Calculated properties

Ru2Ge in Pnma by r2SCAN+D3(BJ) -> volume 14 Å³/atom